Simulation summary

When V3SeS3 (Cm) is calculated with GGA-PBEsol, the electronic density of states near the Fermi level (within about 0.4 eV) is 0.578 states/eV per atom, the spin polarisation near the Fermi level is 12.53 %, the largest atomic spin magnetic moment is 1.315 μ_B and the enthalpy of mixing ΔH_mix from the C2/m end members V3Se4 and V3S4 is -7.402 meV/atom.
We ran DFT-LDA on a neutral vacant Mg site (Va_Mg) (site 4 of 4) in Sr2Mg5In3 (P-4m2) (30-atom cell) and found that its electronic density of states near the Fermi level (within about 0.4 eV) is 0.499 states/eV per atom.